| Compound | Space group | Case | Theory | Remark | Result |
|---|---|---|---|---|---|
| cubic W | Im-3m, cubic | Mn substituting for W at a ⟨100⟩ edge dislocation, Burgers vector b = ⟨100⟩, ξ = ⟨011⟩, glide on (011), linear defect density of 1 per 8.9 Å | PBEsol | - | nearest-neighbor distance of Mn at the dislocation core 2.45 Å; Löwdin atomic charge of Mn at the dislocation core 0.30 e; distance from the dislocation core center to the most stable site 1.8 Å; excess Voronoi cell volume at its preferred segregation site in the solute-free core -5.7 % |
| gas-phase oxidative addition of NH3 to Cu(acac) giving CuH(acac)(NH2) | - | acac: acetylacetonate | transition-state theory with Eckart tunneling on ωB97M-V//ωB97X-D3(BJ) | this method missed its lab check on rates; needs a change of spin, so may be far slower; may be far slower at low pressure; a path in another spin may be far faster | log10 of the fraction of collisions that react via the triplet pathway at 100 °C in the high-pressure limit -38.9; log10 of the fraction of collisions that react via the triplet pathway at 200 °C in the high-pressure limit -31.5; log10 of the fraction of collisions that react via the triplet pathway at 300 °C in the high-pressure limit -26.6; log10 of the fraction of collisions that react via the triplet pathway at 400 °C in the high-pressure limit -23.1 |
| HfZrO4 | Pc, monoclinic | F(O)-Si(Hf), polar orthorhombic phase, Hf and Zr in alternate (001) planes, charge 0, spin 1/2, on the O site with 2 Hf and 1 Zr at a mean 2.11 Å, about C1 symmetry, nucleus: O with 1 Si at 1.70 Å and 2 Zr at 2.11 to 2.26 Å, 1.7 Å from the atom with the most spin | HSE06 | this charge is never the stable one | ¹⁷O A-tensor eigenvalue of smallest magnitude -35.2 MHz; intermediate-magnitude principal value of the ¹⁷O hyperfine tensor -35.4 MHz; oxygen-17 hyperfine interaction tensor eigenvalue farthest from zero -53.6 MHz; core-polarisation term of the isotropic ¹⁷O HFCC 4.01 MHz |
| a-La2Si2O7 | - | one H2 molecule, at one cell's bottleneck, in a ring of 3 La, 1 Si and 4 O atoms, centred 1.73 Å from the nearest atom of the undisturbed glass, closest contact H to O 1.99 Å | r2SCAN+rVV10 | a learned potential made the glass; bonds of the glass change; a lower path may be missing | jump distance 1.8 Å; max net atomic shift over the hop (glass atoms only) 1.9 Å; barrier height of that single hop above the higher of its two minima, at coarser numerical settings 0.32 eV; single-jump Ea from the more stable side (coarser settings) 0.45 eV |
| wet-etch reaction in which aqueous F⁻ breaks the Si-Si bond of silicon modeled as a Si(SiH3)(OH)2-SiH3 cluster | - | associative pathway, 2 additional explicit waters, etchant concentration 1 mol/L | ωB97M-V/C-PCM//B3LYP-D4 | this method missed its lab check | ΔG(separated reactants → reactant complex) at 25 °C -1.7 kJ/mol; Gibbs free energy of the first transition state (Si-F bond formation) relative to the separated reactants at 25 °C 25.3 kJ/mol; ΔG for forming the first intermediate, an adduct, from the separate reactants at 25 °C 7.9 kJ/mol; free energy of the second transition state (Si–Si bond breaking) with respect to the isolated reactants at 25 °C 19.6 kJ/mol; G_rel of intermediate 2 after bond scission and attachment of a new group to the center (25 °C, reference: separated reactants) -3.4 kJ/mol; Gibbs free energy of TS3 (H transfer) relative to the separated reactants at 25 °C -1.4 kJ/mol |
| gas-phase reaction SnH3Ph → SnH3 + Ph | - | - | a collision-limit estimate on PBE0-D3(BJ) | not checked against measurements | maximum possible log10 k∞ at 200 °C, k∞ in s⁻¹ -16.3; maximum possible log10 k∞ at 300 °C, k∞ in s⁻¹ -10.3; maximum possible log10 k∞ at 400 °C, k∞ in s⁻¹ -6.1 |
| paraguanajuatite (bismuth selenide) | - | Bi-site Ce | HSE06 | - | minimum Ce–Se interatomic distance in charge state 0 2.96 Å; magnitude of the Ce displacement from its lattice site for defect charge 0 0.04 Å |
| F-covered amorphous Al2O3 (7.2 F atoms/nm²) | - | ligand transfer F* + HI → I* + HF, which hands I to a top Al atom (originally bonded to 2 O and 2 F), surface unit cell of 1.11 nm² | r2SCAN+rVV10 | not checked against measurements; one patch of a glass that a learned potential made; the surface is metastable, as it has a lower form | adsorption energy before reaction (negative if bound) -0.58 eV; reaction energy from the separated reactants to the separated products 0.37 eV; energy of the adsorbed product state with respect to the separated reactants 0.09 eV; E_des of the gaseous product 0.28 eV |
| monolayer of MoS2, then modified (added H: 1.4 per nm²) | - | recoil ejection of SH from the surface, kick along the outward normal to the group SH as a whole, which has 3 S-Mo bonds to the surface and whose S lies 1.06 Å below the highest atom, 1.40 nm² cell at 0 K, one trajectory after a recoil of 3.371 eV | r2SCAN molecular dynamics | - | potential energy gained by the system at time 13.64 fs 0.83 eV; potential energy gained by the system at time 26.84 fs 1.54 eV; potential energy gained by the system at time 46.64 fs 2.12 eV; potential energy gained by the system at time 71.46 fs 2.60 eV; potential energy gained by the system at time 106.66 fs 2.77 eV |
| gaseous As(OH)3 | - | name: trihydroxyarsine | binary-encounter-Bethe (BEB) theory on G0W0 levels//ωB97X-D3(BJ) | this method missed its lab check | σ_max (total electron-impact ionization) 9.36 Å² |
| gaseous Si(vinyl)F3 | - | name: trifluoro(vinyl)silane | binary-encounter-Bethe (BEB) theory on Hartree-Fock orbitals with an ωB97M-V threshold | this method missed its lab check | σ_max (total electron-impact ionization) 8.94 Å² |
| reaction Cu(dmap)2* → Cu(dmap)* + dmap* on Al-terminated θ-CuAl2(001) precovered with 2.7 CH3CH(CH2)CH3 per nm² | - | 1.83 nm² cell, dmap: 1-dimethylamino-2-propoxide | rev-vdW-DF2 | this method missed its lab check on clean surfaces' barriers; the surface itself rearranges; the layer rearranges into a higher form than its reference, and a lower one may exist; the search may have missed a lower arrangement of the layer; it binds differently on the clean surface; the clean surface's value is doubtful | ΔΔE_TS (covered − clean, each vs. gas phase) 0.64 eV |
| lithium and gallium co-doped zinc blende ZnO, 25 at.% Li and 25 at.% Ga on the cation sublattice | - | unstressed, disorder represented by a single Zn24Li12Ga12O48 quasirandom cell | r2SCAN+rVV10 | not checked against measurements | unit-cell edge length a 4.477 Å |
| fivefold site of ScF3(100) | - | reaction Sc* + 3 F* + 2 Zn(C2H5)2(g) → Sc vacancy + ScF(C2H5)2(g) + 2 ZnF(C2H5)(g) at a top Sc atom (originally bonded to 5 F), surface unit cell of 1.62 nm² | r2SCAN+rVV10 | this method missed its lab check on which materials etch; includes a rearrangement of the surface; the vacancy's form may be peculiar to r2SCAN+rVV10 | energy of the overall reaction per atom removed 8.02 eV |
| dissociation of adsorbed Cu(CF3C(O)CC(CF3)O) into adsorbed Cu and adsorbed CF3C(O)CC(CF3)O on the Al/Cu-terminated (001) surface of η2-CuAl, indexed with b < c < a | - | - | harmonic transition-state theory on RPBE//rev-vdW-DF2 | an earlier saddle may be higher | log₁₀ of the forward rate constant kf (s⁻¹) at 200 °C 10.5; log₁₀ of the forward rate constant kf (s⁻¹) at 300 °C 10.8; log₁₀ of the forward rate constant kf (s⁻¹) at 400 °C 11.0; base-10 logarithm of the per-site reverse rate constant in s⁻¹ at 300 °C and unit coverages 8.4 |
| Ca_i in amorphous Si2N2O | - | ensemble mean over amorphous models, lowest-energy site in each | r2SCAN | not checked against measurements; a learned potential made the glass; the guest binds to a flaw of the glass in some cells; a charge between them is left out, as it didn't stay on the guest | (+2/0) CTL above the VBM 1.41 eV |